Simulation summary

## MnAu2 (I4/mmm), (001) surface, 17.4 Å film
DFT (PBE) results
theoretical band gap: 0.0 eV

## AuCu3Sn4 (C2/m)
PET-OMat-S (machine-learned potential) results
remark: without LO-TO splitting
maximum zone-center phonon frequency (no LO-TO splitting): 211 cm⁻¹

## RuC2 (Pmmn), (100) face, 5.1 Å film
optB88-vdW results
remark: doubtful: it includes the strain energy of another functional's geometry
surface energy σ: 3.4 J/m²

## TiHfO4 (P2/c)
HSE06 hybrid DFT results
theoretical band gap: 4.4 eV
observed: TiHfO4 (orthorhombic, Pbcn): optical gap 3.42 eV (film, as deposited, indirect allowed transition, XPS Hf:Ti 0.48:0.52, optical absorption)

## GaScYN3 (P3m1), Ge_N (next to 3 Ga and 3 Sc), 1 in 12
PBE+D2 results
remark: doubtful
net spin magnetization integrated over the cell: 0.061 μB
highest spin magnetic moment among all atomic sites: 0.007 μB

## BaTeS2 (P-421m), (100) face, 10.8 Å film
HSE06@PBE results
electron affinity (EA): 3.8 eV

## LuVSe4 (I41/amd)
DFT (PBEsol) results
remark: doubtful: the gap is so narrow that the bands may be inverted
hole effective mass (harmonic mean over directions): 0.771 m_e

## In4PAs2Sb (Pmm2), neutral V_In (next to 2 As and 2 P), 32-atom cell
HSEsol results
theoretical energy of the lowest unoccupied state relative to the highest occupied state: 0.000 eV
highest spin magnetic moment among all atomic sites: 0.198 μB

## SnCdPAs (R3m), (11-20) face, 6.4 Å film
DFT (PBEsol) results
workfunction: 5.1 eV

## TiO2(B) (C2/m), (001) face, 12.5 Å film
DFT (PBEsol) results
theoretical lowest direct band-gap energy E_dir: 2.895 eV
observed: bulk TiO2 (anatase, I41/amd): smallest direct gap 3.5 eV

## MoWSe4 (C2/m)
PET-OMAD-S+D3(BJ) (machine-learned potential) results
average volume per atom: 19 Å3/atom

## MgTe, (11-20) film, about 9 Å thick, with S for the outermost Te
DFT (PBEsol) results
average distance from each atom to its closest neighbor: 2.494 Å
distance between the outermost atomic planes: 6.130 Å
distance from a substituted site to the nearest host atom in the film: 2.388 Å

## GeSi9 (Cm), neutral V_Si (site 7 of 9), 30-atom cell
r²SCAN+rVV10 results
remark: doubtful: the moment doesn't fit the electron count, so bands are partly filled on this k-mesh
theoretical energy of the lowest unoccupied state relative to the highest occupied state: 0.000 eV

## ilmenite CdSnO3 (R-3), (11-20) surface, 5.5 Å film
DFT (PBEsol) results
ionization energy: 6.7 eV

## Sb2Ge3O9 (P63/m), isolated sheet, 1 layer
rev-vdW-DF2 results
ionization energy: 6.5 eV

## Sc2Te3 (R-3m), sheet, 3 layers
DFT (PBE) results
electron affinity (EA): 4.9 eV